| Formula | System | Method | Remark | Energy change from the stoichiometric interface (relative to O2 at 0 K, uncorrected) [eV per O removed] |
|---|---|---|---|---|
| ferroelectric orthorhombic (Pca2_1) Hf0.5Zr0.5O2(111) sandwiched between short-circuited Rh(111) electrodes | 6 cation planes thick, ordered alloy, fcc Rh strained to fit the film, abrupt single-domain model, polarization counted from cubic fluorite, with 1/2 O removed for each outermost cation at its top interface, polarized toward the top interface | LDA on r2SCAN+rVV10 geometries | not checked against measurements; includes any change in the interface's reconstruction | 3.51 |
| polar Pca2_1 Hf0.5Zr0.5O2(001) slab between the Ta faces of two TaN(111) electrodes shorted together | 8 cation planes thick, ordered alloy, rock-salt TaN strained to fit the film, abrupt single-domain model, polarization counted from cubic fluorite, with 1 O removed for each outermost cation at its top interface, polarized toward the top interface | RPBE on r2SCAN+rVV10 geometries | not checked against measurements; an electrode reconstructed; an electrode reconstructed in the reference capacitor; includes any change in the interface's reconstruction | 4.38 |